Computed values

| formula | symmetry | case | theory | remark | result | expt. |
|---|---|---|---|---|---|---|
| orthorhombic germania | Pccn, no. 56 | - | r2SCAN | - | hole effective mass (harmonic mean over directions) 2.801 m0 | - |
| hexagonal WTa2Hf3N6 | P-6, no. 174 | uniaxially strained by +1.2% along [1-100] | PBE | - | a 5.319 Å; unit-cell parameter c 5.913 Å; volumetric mass density 13.46 g/cm^3; ⟨d_NN⟩ 2.140 Å; smallest first-neighbour distance of tantalum 2.179 Å; maximum distance from Ta to its first-shell neighbors 2.203 Å | - |
| zinc-blende AlP | F-43m | -1.2% biaxial strain in the (110) plane | PBE | - | atomic volume 20.6 A^3/atom | - |
| Ag2CdSiSe4 | Aem2 | - | PBEsol | doubtful | hole effective mass (harmonic mean over directions) 0.193 m0 | - |
| tetragonal GaIn2P3 | I-4m2, no. 119 | (110) in-plane biaxial strain of -2% | PBEsol | - | out-of-plane strain ε_⊥ for the (110) orientation 2.071 % | - |
| rhombohedral CuAl | R-3m, no. 166 | - | PBEsol | - | volumetric mass density 5.610 g/cm^3; ⟨d_NN⟩ 2.586 Å; a 2.755 Å; unit-cell parameter c 12.23 Å; average distance from the Al site to its 12 nearest neighbors 2.670 Å | CuAl (η, C2/m): density 5.31 g/cm³ |
| Pb3ICl5 | - | 2D sheet | PBEsol | doubtful | VBM depth below vacuum 6.93 eV | - |
| tetragonal GeZrO3 | I4/m, no. 87 | P = 1.5 GPa | LDA | doubtful | hole effective mass (harmonic mean over directions) 1.738 m0 | - |
| hexagonal Zn2ScTe3H | P-6m2, no. 187 | - | PBEsol | - | near-Fermi-level density of states (DOS, window half-width ≈ 0.2 eV) 0.150 states/eV per atom | - |
| Sr2GaTaO6 | I4/m | +0.5% biaxial strain in the (001) plane | PBE | without LO-TO splitting | ω_max(Γ) 803 cm^-1 | - |
| Sn2ZnS3 | P-3m1 | - | PBE | - | lowest zone-centre optic mode frequency (negative when imaginary) -152.7 cm^-1 | - |
| orthorhombic NbTi2CN2 | Imm2, no. 44 | - | PET-MAD-S 1.6 (machine-learned potential) | without LO-TO splitting | ω_max(Γ) 623 cm^-1 | - |
| tetragonal IrRuSi4 | P4/mmm, no. 123 | (110) in-plane biaxial strain of +2% | PET-OMat-S (machine-learned potential) | doubtful: it relaxed to a cell whose proportions differ from the given one's by over 8% | atomic volume 15.7 A^3/atom | - |
| BaReH9 | P63/mmc | - | PBEsol | - | atomic volume 9.9 A^3/atom | - |
| cubic indium(I) iodide | Pm-3m, no. 221 | - | PBE | - | effective mass of electrons 0.30 m0 | - |
| LuNbO4 | P-4m2 | at 4 GPa | PBEsol | - | atomic volume 10.8 A^3/atom | - |
| rhombohedral Mo6SbS8 | R-3, no. 148 | +4.5% equibiaxial strain in (0001), other strain components zero | CHGNet 0.3.0 (machine-learned potential) | - | ΔE vs. the undeformed cell 11.07 meV/atom; mean in-plane normal stress in the tension-positive convention 1.944 GPa | - |
| orthorhombic ordered AlP0.5As0.25Sb0.25 | Pmm2, no. 25 | (010) in-plane biaxial strain of -2% | PET-OMat-S (machine-learned potential) | - | lowest zone-centre optic mode frequency (negative when imaginary) 68.55 cm^-1 | - |
| rhombohedral PtSn3S8 | R-3m, no. 166 | - | PBE | - | hole effective mass (harmonic mean over directions) 1.549 m0; polycrystalline shear modulus in the Voigt-Reuss-Hill approximation 26.49 GPa; Young's modulus (Voigt–Reuss–Hill average) 65.14 GPa; c11 73.71 GPa; c12 20.73 GPa | - |
| tetragonal lead monoxide | P4_2/mmc, no. 131 | - | PBEsol | - | bulk modulus 63 GPa | PbO (massicot, Pbcm): bulk modulus 22.7 GPa (single crystal, isothermal, single-crystal XRD compression) |
| rhombohedral GeSi2C2 | R3m, no. 160 | P = 1 GPa | rev-vdW-DF2 | - | volume change -0.994 % | - |
| fluorite-type CoSi2 | Fm-3m | -1.2% uniaxial strain along [111] | LDA | - | lowest zone-centre optic mode frequency (negative when imaginary) 344.4 cm^-1 | - |
| orthorhombic zirconium orthosilicate | Cmmm, no. 65 | - | GW (G0W0@PBE) | - | calculated lowest direct band-gap energy E_dir 3.209 eV | - |
| monoclinic Ti2HfBa3O9 | Cm, no. 8 | (001) in-plane biaxial strain of -1.5% | MACE-MPA-0 (machine-learned potential) | - | atomic volume 13.5 A^3/atom | - |